First-principles data

Calculations on the surface reaction Mo(NH2)Cl4(ads) → Mo(HCl)(NH)Cl3(ads) on Mo/N-terminated β-Mo2N(001) with rev-vdW-DF2 (remark: this method missed its lab check) yield an activation energy from the adsorbed reactant of 1.61 eV. Calculations on the surface reaction TiH(NH2)_ads → Ti(NH2)_ads + H_ads on TiN(100), N/Ti termination with optB88-vdW//rev-vdW-DF2 (remark: this method puts whole depositions too far uphill) yield a reaction energy at infinite separation of the adsorbed species of 1.35 eV. With HISS + one-dimensional multiphonon theory with HSE06 coupling, we obtain for a vacancy of O in α-quartz SiO2 (P3221) (net spin 1 μB at charge +1 and 0 μB at charge 0, in a metastable form at charge 0) (remark: one charge is never the lowest (negative U); other routes probably dominate; such values missed their lab check badly, and real capture can be far faster) a direct MPE electron capture cross section at room temperature (initial charge +1) of 5.8e-16 cm². Calculations on the reaction SiI2OH* → SiI2* + OH* on Si-terminated tetragonal MoSi2(112) with harmonic transition-state theory on r2SCAN+rVV10//rev-vdW-DF2 (remark: the same calculation in rev-vdW-DF2 missed its lab check on barriers; the saddle is mainly another motion than the bond's breaking) yield a log10 of the forward rate coefficient in s⁻¹ at 200 °C of 10.5, a log10 of the forward rate coefficient in s⁻¹ at 300 °C of 10.8 and a log10 of the forward rate coefficient in s⁻¹ at 400 °C of 11.1. Calculations on an In atom (bonded to 6 O; 2.21 Å from the defect) at an O vacancy (charge +2; the missing O was bonded to 2 In, 1 Ga and 1 Zn; nearest metals Zn at 2.0 Å, In at 2.2 Å, Ga at 2.3 Å, In at 2.6 Å and Zn at 3.1 Å) in amorphous indium gallium zinc oxide with an atomic ratio of In:Ga:Zn = 4:2:3 with r2SCAN meta-GGA (remark: such values missed their lab check, which had only other elements; a learned potential made the glass) yield a nuclear quadrupole interaction constant C_Q(¹¹⁵In) of -261 MHz and an EFG tensor asymmetry of 0.52. Calculations on an H atom (neighbours Ga at 1.65 Å (which has 4 O), Ga at 1.79 Å (4 O); nearest O at 2.47 and 2.49 Å) at an O vacancy holding one H (charge 0; as H on metal; the missing O was bonded to 3 Ga; nearest metals Ga at 1.7 Å, Ga at 1.7 Å, Ga at 2.0 Å, Ga at 3.3 Å and Zn at 3.4 Å) in amorphous ternary oxide containing gallium and zinc in a mole ratio of 2 to 1 with r2SCAN meta-GGA (remark: not checked against measurements; a learned potential made the glass; this form is never the stable one in HSE06) yield a ¹H a_iso of 134 MHz, a ¹H HFCC (smallest-magnitude principal component) of 125 MHz, a second-strongest principal hyperfine coupling to the hydrogen-1 nucleus of 129 MHz and a principal hyperfine parameter Aii of ¹H (largest in magnitude) of 147 MHz. With HSE06 hybrid DFT, we obtain for the O–Si complex (O_i–Si_Hf) in ferroelectric orthorhombic hafnium dioxide (lowest-energy structure taken separately for each charge) (remark: not checked against measurements) a change in defect formation energy at -1.5% volumetric strain under hydrostatic deformation, charge state 0 of 89 meV, a change in defect formation energy at +1.5% volumetric strain under hydrostatic deformation, charge state 0 of -104 meV, a ΔE_form (-2% biaxial strain, (001) plane, q = 0) of 378 meV, a ΔE_form (+2% biaxial strain, (001) plane, q = 0) of -486 meV, a change in defect formation energy at -1% strain under uniaxial stress along [100], charge state 0 of 52 meV and a change in defect formation energy at +1% strain under uniaxial stress along [100], charge state 0 of -73 meV. Calculations on the band of the wag of PH2 bonded to Si (one mode per cell) at the reacting site after the step PH3(g) → PH2* + H* (at two neighbouring top atoms (bare Si and bare Si)) on otherwise hydrogen-covered silicon (111) face (cell covering 1.2 square nanometres) with DFT (PBEsol) (remark: not checked against measurements; the product may have lower forms) yield an IR band intensity per simulation cell (electric field along the surface normal) of 0.1 km/mol. With scalar-relativistic Hartree-Fock, we obtain for a neutral S atom interacting with a neutral Te atom in vacuum (lowest electronic state found, relative to the separated-atom limit) (remark: not checked against measurements) an interaction energy at a separation of 1.3 Å of 45.91 eV, an interaction energy at a separation of 1.4 Å of 29.81 eV, an interaction energy at a separation of 1.5 Å of 18.56 eV, an interaction energy at a separation of 1.6 Å of 10.88 eV, an interaction energy at a separation of 1.8 Å of 2.470 eV and an interaction energy at a separation of 2 Å of -0.704 eV. With scalar-relativistic r2SCAN, we obtain for a neutral Si atom interacting with a neutral Re atom in vacuum (putative electronic ground state) an energy spacing of the two most stable electronic configurations identified at an interatomic distance of 1.3 Å of 0.10 eV, an energy spacing of the two most stable electronic configurations identified at an interatomic distance of 1.4 Å of 0.21 eV and an energy spacing of the two most stable electronic configurations identified at an interatomic distance of 1.5 Å of 0.70 eV. With LAK + Boltzmann transport with a constant mean free path, we obtain for diruthenium phosphide (Pnma) (crystal structure from r2SCAN, cell edges b, a, c in order of increasing length) (remark: the same calculation in r2SCAN missed its lab check; a component's sign depends on the scattering that is assumed) an ordinary Hall coefficient for B ∥ a and ωcτ ≪ 1 at 295 K (RH < 0 for electrons) of 3.69 ×10⁻¹⁰ m³/C, an ordinary Hall effect (OHE) coefficient in a weak b-axis magnetic field at 295 K (negative for electrons) of -2.61 ×10⁻¹⁰ m³/C, an ordinary Hall resistivity per unit field ρH/B at 295 K for weak B along c (negative for electron-like conduction) of -1.28 ×10⁻¹⁰ m³/C and an orientationally averaged weak-field ordinary Hall coefficient at 295 K of -0.064 ×10⁻¹⁰ m³/C. Calculations on a Ga atom (with a share of the trapped electrons; neighbours O at 1.93, 2.03, 2.03 and 2.07 Å; nearest metal Ga at 2.60 Å; 1.21 Å from the defect) at an O vacancy holding one H (charge -1; as H on metal; the missing O was bonded to 1 In, 1 Ga and 2 Zn; nearest metals Ga at 1.2 Å, Ga at 1.7 Å, Ga at 2.8 Å, Zn at 3.0 Å and In at 3.3 Å) in amorphous InGaZnO4 (cooled at 3 K/ps) with r2SCAN ΔSCF (remark: not checked against measurements; a learned potential made the glass; it may ionize in a larger cell; metals trap two of the electrons, and in HSE06 such forms are almost never as stable as charge +1; without the cell's charged background, about 0.2 eV higher per unit of positive charge) yield a ΔEB(Ga 2p) with respect to the pristine-film Ga average of -0.46 eV. With ωB97X-D3(BJ), we obtain for gaseous P(OMe)2 (name: dimethoxophosphorus) a charge on the P atom from Hirshfeld population analysis (HPA) of 0.20 e, a charge on each OCH3 ligand (Hirshfeld) of -0.10 e, an integrated spin density on the P atom (Hirshfeld partitioning) of 0.77 and a Hirshfeld spin population on each methoxy ligand of 0.11. Calculations on wurtzite GaN with 33.3% Sc on the cation sublattice ((0001) film, in-plane biaxial strain -2%, a single quasi-random Ga32Sc16N48 configuration) with r2SCAN+rVV10 yield a mass density of 5.228 g/cm³, an effective polar phonon frequency normal to the c axis of 558 cm⁻¹ and an effective polar optical phonon frequency parallel to the c axis of 505 cm⁻¹. Calculations on CsCl-type ScAg ((110) single crystal, in-plane transport perpendicular to [001], fully diffuse surface scattering (p = 0)) with r2SCAN + a Boltzmann size-effect model (remark: not checked against measurements; its bulk resistivity comes from a calculation that missed its lab check) yield an electrical resistivity at T = 295 K for a square cross-section interconnect line with 5 nm width of 40.0 μΩ-cm, an electrical resistivity at T = 295 K for a square cross-section interconnect line with 10 nm width of 28.9 μΩ-cm and an electrical resistivity at T = 295 K for a square cross-section interconnect line with 20 nm width of 23.7 μΩ-cm. Calculations on Ti3Pd5 (P4/mmm) (at the r2SCAN equilibrium geometry) with HSE06 hybrid DFT (remark: the lattice has imaginary phonons at 295 K in one or more functionals) yield a ⟨vF⟩ of 5.15 ×10⁵ m/s. With HISS, we obtain for Re on Ga's site in wurtzite GaN (P63mc) (net spin 0 μB at charge +4 and 1 μB at charge +3) (remark: an unsure charge correction; such values missed their lab check) an emission linewidth at 0 K for electron capture by the +4 charge state of 0.46 eV. Calculations on the aqueous cleavage of the Si-O bond of Si(OSiH3)3-OH (a cluster model of SiO2) by HF with acetic acid (3 further explicit waters, etchant at 1 mol/L, its parts already together, associative path) with LC-ωPBE-D3(BJ)/SMD//B3LYP-D4 (remark: this method missed its lab check; in ωB97M-V/SMD it lies below a neighboring minimum, so is no barrier from that side) yield a relative free energy of the second transition structure (H transfer) at 25 °C, with the sum of the isolated reactants set to zero of 38.8 kJ/mol. With LC-ωPBE-D3(BJ)/SMD//B3LYP-D4, we obtain for the aqueous cleavage of the Ge-O bond of Ge(OGeH3)(OH)2-OGeH3 (a cluster model of GeO2) by HF (3 further explicit waters, etchant at 1 mol/L, associative path) (remark: this method missed its lab check) a free energy of the product complex with respect to the isolated reactants at 25 °C of 15.7 kJ/mol. With rev-vdW-DF2, we obtain for solid Al(C4H11N)(Me)Cl2 (C4H11N has SMILES CC(C)(C)N) (molecular crystal, space group P212121, 4 formula units per primitive cell) a shortest intermolecular Cl···Al distance of 4.00 Å. With HSE06 hybrid DFT, we obtain for B19 AuCd (Pmma) (crystal structure from r2SCAN, cell edges b, a, c in order of increasing length) a ⟨vF⟩ of 16.8 ×10⁵ m/s. Calculations on the gas-phase reaction AlH2(CH3) → AlH2 + CH3 with r2SCAN-D4//PBE0-D3(BJ) (remark: not checked against measurements) yield a heat of reaction, ΔH, at 298 K of 318.8 kJ/mol. Calculations on the aqueous cleavage of the Si-N bond of Si(OH)F2-NHSiH3 (a cluster model of silicon nitride) by HF with H3O⁺ (3 further explicit waters, etchant at 1 mol/L, its parts already together, associative path) with ωB97M-V/SMD//B3LYP-D4 (remark: this method missed its lab check; the change with temperature is unreliable; ωB97M-V's Si-N barriers are far below those from measured etch rates) yield an activation free energy at 80 °C (largest rise from the reactants or any earlier minimum) of 56.9 kJ/mol and a log10 k (Eyring, per bond, k in s⁻¹, 80 °C, 1 M preassociated etchant) of 4.5. With PBEsol ΔSCF on r2SCAN+rVV10 geometries, we obtain for a C atom (in C4H12HfO4; bonded to 3 H and O; C-O 1.39 Å; one of 3 alike) of reacted Hf(OMe)4 (turned into C4H12FHfO4 (with F from the slab, on Si)) on β-Si3N4(0001) with 6.0 F and 6.0 NH per nm² (surface concentration Γ = 0.67 nm⁻²) (remark: its lab check passed, but had no case like this; other products may be lower) a C 1s binding energy (referenced to the vacuum level of the adsorbate-free surface, calibrated to one measured line) of 291.30 eV. Calculations on an O vacancy near the interface of amorphous Al2O3 on amorphous InGaZnO4 (6.4 Å into the amorphous InGaZnO4 from interface 1, total charge +2, reaction: H in the O vacancy + H on a nearby anion → the vacancy + H2) with HISS (remark: one path at one site in one model; may include a change elsewhere in the stack; not checked against measurements) yield an activation energy of the forward reaction of 0.63 eV, a reverse energy barrier of 0.46 eV and a reaction energy, ΔE of 0.16 eV. With r2SCAN-D4/SMD//B3LYP-D4, we obtain for the aqueous cleavage of the W-O bond of WO2(OH)-OWO2OH (a cluster model of WO3) by H2O2 (keeping its O-O bond) (3 further explicit waters, etchant at 1 mol/L, a path on which the metal first binds the new group) (remark: this method missed its lab check; the change with temperature is unreliable; a lower path may exist; the metal has fewer neighbors than in many solids, so may react far more easily than its film; the metal may hold too few waters; ωB97M-V's barriers on metals are below measured ones; forms with a further bridge, which can be much lower, were left out) a log10 of the pseudo-first-order Eyring rate constant per bond in s⁻¹ at 80 °C and 1 mol/L etchant of 5.3. Calculations on a free-standing Hf0.5Zr0.5O2 slab (parent phase: polar orthorhombic Pca21, orientation: (100), cation layers: 6) (polarization along the c axis, alternating Hf/Zr layers, coverage of 4 H2O per 26 Å² on each surface) with r2SCAN+rVV10 (remark: not checked against measurements) yield a mean d(M–O_3c) at the P⁺ surface of 2.13 Å, an average net atomic charge (Bader) of oxygen with 3 cation neighbors at the polarization's positive face of -1.34 e, a ⟨d(M–OH)⟩ for OH bound to 1 cation on the P+ face of 2.14 Å, a Bader charge averaged over OH species bonded to 1 cation at the surface with positive bound charge of -0.70 e, an average cation–OH bond length for 2-fold coordinated OH on the positive polar surface of 2.13 Å and an average QTAIM charge of OH with 2 cation neighbors at the surface with positive polarization charge of -0.67 e. With r2SCAN+rVV10, we obtain for a bilayer of H-MoSTe (S-Mo-Te from the bottom) on MoSe2 with its upper layer shifted 7/12 of the cell's long diagonal from AbA AcA stacking (sites lettered from the bottom, anions in capitals, strained to a common lattice, AbA BaB is at 1/3) (remark: not checked against measurements) a ΔE relative to AbA BaB stacking of 15.47 meV per unit cell, a spacing of the atomic planes bounding the van der Waals gap of 3.211 Å and a potential step (top vacuum minus bottom vacuum) of 1421.5 mV. With DFT (PBEsol), we obtain for Al0.83Sc0.17N in the NaCl (B1) structure containing 8.33% indium on the metal sites (fully relaxed Al36Sc8In4N48 supercell, one special quasi-random structure) (remark: the same calculation in HSE06 missed its lab check) a computed band gap (counting any defect levels) of 2.22 eV. With HISS, we obtain for substitutional C on the N site (CN) in wurtzite aluminum nitride (P63mc) (total magnetic moment 1 μB for q = 0 and 0 μB for q = -1) (remark: this level is far from its measurements; such values missed their lab check) an emission linewidth at 0 K for electron capture by the 0 charge state of 0.63 eV and an emission FWHM at 0 K for hole capture in charge state -1 of 0.59 eV. Calculations on a freestanding ZrO2 membrane with (-111) faces and 5 cation layers, derived from the monoclinic P21/c polymorph (HF uptake: 4 per 44 Å² per face) with one-shot HSE06 on r2SCAN+rVV10 orbitals and geometries (remark: not checked against measurements; sensitive to the arrangement of H; the k-mesh can miss a band edge) yield an EA (bulk band edge, mean of both faces) of 2.16 eV. With ωB97M(2) with measured sublimation enthalpies, we obtain for IrH(PF3)4(g) + 1/2 HCOOH(g) → Ir(s) + 4 PF3(g) + 1/2 HCHO(g) + 1/2 H2O(g) (remark: the same calculation in ωB97M-V missed its lab check) a reaction enthalpy at 298 K of 3.23 eV.